## YTe5 [Cmcm]
r2SCAN+rVV10 results
bulk interlayer spacing: 7.90 Å
closest atomic contact between neighboring layers: 4.26 Å

## Sr3CaPd2 [C2/m]
r2SCAN+rVV10 results
bulk interlayer spacing: 7.69 Å
closest atomic contact between neighboring layers: 4.11 Å